First-principles data

crystal	space group	case	theory	result
cubic ordered Sr0.25Ca0.75Po	No. 221	-	hybrid DFT (HSE06)	calculated minimum direct band gap 2.163 eV; Voigt–Reuss–Hill shear modulus 21.23 GPa; VRH-averaged elastic modulus E 52.72 GPa; elastic constant C11 77.10 GPa; elastic constant C12 12.46 GPa; elastic constant C44 15.92 GPa
Cu2CdGeTe4	I-42m	+2.4% biaxial strain in the (001) plane, other dimensions held	hybrid DFT (HSE06)	calculated minimum direct band gap 0.591 eV; strain energy per atom 10.52 meV/atom; average of the two in-plane principal stresses (tension taken as positive) 2.339 GPa